Simulation summary

Formula & Symmetry & System & Theory & Remark & Result \\
\hline
GaAs & F$\bar{4}$3m & intrinsic SF on (111), with 2×10²⁰ free electrons per cm³ & HSE06 on r2SCAN geometries & not checked against measurements & fault energy 44.8 mJ/m² \\
a Si dangling bond (backed by three O) near the interface of SiO2 on Si0.75Ge0.25(110) strained to Si & - & 4.3 Å into the amorphous SiO2 from interface 2, total charge 0, reaction: Si• + H2 → Si-H + H & DFT (r2SCAN) & one path at one site in one model; the products have a lower arrangement; the same calculation in HSE06 missed its lab check & energy of the final state relative to the neutral dangling bond alone and H2 in the gas 0.48 eV \\
Mo & Im$\bar{3}$m & in biaxial tension in (111), equal strains in the plane, free along its normal & DFT (r2SCAN) & past the first instability in r2SCAN & distance between the Mo-Mo neighbours that the load stretches most (at 6% biaxial strain) 2.862 Å; distance between the Mo-Mo neighbours that the load stretches most (at 8% biaxial strain) 2.909 Å; distance between the Mo-Mo neighbours that the load stretches most (at 10% biaxial strain) 2.955 Å; distance between the Mo-Mo neighbours that the load stretches most (at 12% biaxial strain) 3.002 Å; distance between the Mo-Mo neighbours that the load stretches most (at 14% biaxial strain) 3.049 Å; distance between the Mo-Mo neighbours that the load stretches most (at 16% biaxial strain) 3.097 Å \\
monoclinic HfO2 & P21/c & In on Hf's site, charge -1, no free-carrier scattering, 1e20 defects/cm³, 300 K, relaxation-time approximation & PBEsol (partly with r2SCAN force constants) + T-matrix and Boltzmann transport & the same calculation in r2SCAN missed its lab check on dopants that give free carriers; the defect's scattering is probably a little low; the host's anharmonic force constants fit less well than usual & phonon frequency (below which 50% of the heat is carried) 2.2 THz; phonon mean free path (below which 50% of the heat is carried) 41 nm \\
4H-SiC & P6$_3$mc & pair made of an interstitial O atom and an interstitial O atom, 4H polytype, charge -1, spin 1/2, about C1 symmetry, nucleus: Si with 2 O at 1.63 to 1.75 Å and 3 C at 1.87 to 1.95 Å, 1.95 Å from the atom with the most spin & DD-PBE0 on HSE06 geometries & this charge is never the stable one; the isotropic part lacks core polarization & isotropic ²⁹Si hyperfine coupling a 13.9 MHz; axial ²⁹Si hyperfine coupling b (A∥ = a + 2b) -4.25 MHz \\
bare Ru(0001) & - & reaction Ru(EtCp)2 → C14H17Ru* + H* (by C-H scission; Ru(EtCp)2 = bis(ethylcyclopentadienyl)ruthenium) at a full inhibitor layer of methanethiol (bound by MeSH → CH3S* + ½ H2; 6.3 per nm²), 1.57 nm² cell, gas at 10 Pa & transition-state theory on r2SCAN+rVV10 & not checked against measurements; a spectator ligand has slipped on or left its metal; the inhibitors move aside, over an unknown barrier; with estimated vibrations & Arrhenius activation energy of the reaction from the adsorbed state (250 °C) 3.05 eV; log10 of the prefactor of the reaction from the adsorbed state in s⁻¹ (250 °C) 12.8; log10 of the rate constant of the reaction from the adsorbed state in s⁻¹ (250 °C) -16.6; log10 of the reverse rate constant in s⁻¹ (250 °C) 11.1; log10 of the reaction probability per collision (250 °C) -29.4 \\
WBr5⁺ formation from gas-phase WBr6 (e⁻ + WBr6 → WBr5⁺ + Br + 2e⁻) & - & - & r2SCAN-D4//ωB97X-D3(BJ) & not checked against measurements & thermochemical threshold energy at 0 K 9.72 eV \\
the Σ13 (431)[-111] symmetric tilt grain boundary in rock-salt MgO & - & - & DFT (r2SCAN) & from thin grains and few k-points, so it can be tenths of an eV off & highest occupied level relative to the bulk valence band maximum 0.56 eV; lowest empty level relative to the bulk conduction band minimum -1.25 eV \\
amorphous In-Ga-Zn-O (In:Ga:Zn = 2:1:1) & - & Ga atom (bonded to 4 O at 1.79 to 1.90 Å), defect-free, quenched sample 5 & HSE06 on r2SCAN geometries & such values missed their lab check; a learned potential made the glass & quadrupole coupling C_Q of ⁷¹Ga 17.2 MHz \\
first transition state in the aqueous cleavage of the Ge-O bond of Ge(OH)3-OSiH3 (a cluster model of SiGe's oxide) by acid hydrolysis with H3O⁺ & - & 3 further explicit waters, etchant at 1 mol/L, associative path; at this point: Ge-O forms & B3LYP-D4/C-PCM & - & Ge-O distance (bond to the leaving group) 1.792 Å; magnitude of the imaginary frequency 57 cm-1; Ge-O distance (forming bond) 2.565 Å; angle between the forming bond and the bond to the leaving group 179 degrees \\
Ruddlesden–Popper (RP) compound Sr$_2$TiO$_4$ & - & (001) film clamped to the lattice of SrVO3, space group I4/mmm & DD-PBE0 on r2SCAN+rVV10 geometries & not checked against measurements & calculated band gap 3.91 eV \\
regular Al–O bond near the interface between amorphous In$_3$GaZn$_2$O$_8$ and amorphous Al$_2$O$_3$ on top of it & - & 2.8 Å into the amorphous Al2O3 from interface 2, total charge 0, reaction: Al-O + H2O → Al-OH + H-O & hybrid DFT (HSE06) & one path at one site in one model; the bonds that change differ from those named; may include a change elsewhere in the stack; not checked against measurements & energy of the initial state relative to the neutral site alone and H2O in the gas 0.20 eV; energy of the transition state relative to the neutral site alone and H2O in the gas 0.67 eV; energy of the final state relative to the neutral site alone and H2O in the gas 0.48 eV \\